DFT results

| crystal | space group | system | theory | result |
|---|---|---|---|---|
| tetragonal CuIn₂BiSe₂ | I4̄m2 | - | PBEsol | Voigt–Reuss–Hill shear modulus 14.72 GPa; polycrystalline Young's modulus (Hill) 40.22 GPa; C11 77.62 GPa; C12 33.85 GPa; C13 43.05 GPa; C33 58.13 GPa |
| tetragonal K₂MgCl₂Br₂ | I4/mmm | - | PET-OMat-S (machine-learned potential) | Voigt–Reuss–Hill shear modulus 9.59 GPa; polycrystalline Young's modulus (Hill) 24.75 GPa; C11 39.33 GPa; C12 11.47 GPa; C13 11.07 GPa; C33 32.40 GPa |
| triclinic Sc₂Al₃SiGe | P1̄ | P1̄ configuration, 100% heteroatomic pairs | SevenNet-l3i5 (machine-learned potential) | Voigt–Reuss–Hill shear modulus 36.28 GPa; polycrystalline Young's modulus (Hill) 95.40 GPa; frequency of the highest optical mode at Γ in the computed cell 357.5 cm⁻¹; total-energy difference E − E(ordered Cm) -0.035 meV atom⁻¹; Poisson's ratio νH in the Hill approximation 0.315; polycrystalline longitudinal sound velocity 6.047 km/s |
| orthorhombic Ru₃Co₅ | Pmm2 | - | MACE-MPA-0 (machine-learned potential) | Voigt–Reuss–Hill shear modulus 118.0 GPa; polycrystalline Young's modulus (Hill) 301.8 GPa; Poisson's ratio νH in the Hill approximation 0.279; polycrystalline longitudinal sound velocity 6.083 km/s; transverse wave speed cT in a polycrystalline solid 3.369 km/s; Debye temperature from elastic constants 488.9 K |
| In5GaAlP7 | R3m | - | PET-OMat-S (machine-learned potential) | Voigt–Reuss–Hill shear modulus 34.17 GPa; polycrystalline Young's modulus (Hill) 86.81 GPa; C11 113.2 GPa; C12 40.93 GPa; C13 32.42 GPa; C33 128.9 GPa |
| rhombohedral Y₃Co₇Pd₂ | R3̄m | - | SevenNet-0 (machine-learned potential) | Voigt–Reuss–Hill shear modulus 37.79 GPa; polycrystalline Young's modulus (Hill) 102.3 GPa; C11 175.0 GPa; C12 99.19 GPa; C13 80.43 GPa; C33 182.7 GPa |
| RhPt5Ru4 | P4/mmm | - | PBEsol | Voigt–Reuss–Hill shear modulus 160.9 GPa; polycrystalline Young's modulus (Hill) 412.0 GPa; C11 515.8 GPa; C12 183.3 GPa; C13 238.8 GPa; C33 459.8 GPa |
| rhombohedral Hf₄TiC₅ | R3̄m | - | PET-OMat-S (machine-learned potential) | Voigt–Reuss–Hill shear modulus 167.6 GPa; polycrystalline Young's modulus (Hill) 405.1 GPa; C11 453.2 GPa; C12 119.9 GPa; C13 125.7 GPa; C33 439.6 GPa |
| tetragonal Sn₂Cd₂SeTe₃ | I4/mmm | - | PET-OMAD-S (machine-learned potential) | Voigt–Reuss–Hill shear modulus 22.20 GPa; polycrystalline Young's modulus (Hill) 57.66 GPa; C11 104.0 GPa; C12 23.37 GPa; C13 19.93 GPa; C33 95.70 GPa |
| tetragonal MnS (manganese sulfide) | P4₂/mnm | lattice fixed to that of CdS | PBEsol | Voigt–Reuss–Hill shear modulus 17.08 GPa; polycrystalline Young's modulus (Hill) 43.41 GPa; C11 49.04 GPa; C12 19.32 GPa; C13 21.44 GPa; C33 64.00 GPa |
| tetragonal CsClF | I4/mmm | - | PBEsol | Voigt–Reuss–Hill shear modulus 8.39 GPa; polycrystalline Young's modulus (Hill) 22.13 GPa; C11 28.66 GPa; C12 16.38 GPa; C13 11.11 GPa |
| rhombohedral Li₂CaMgF₆ | R3 | - | PBEsol | Voigt–Reuss–Hill shear modulus 33.00 GPa; polycrystalline Young's modulus (Hill) 82.79 GPa; C11 110.5 GPa; C12 42.88 GPa; C13 31.67 GPa |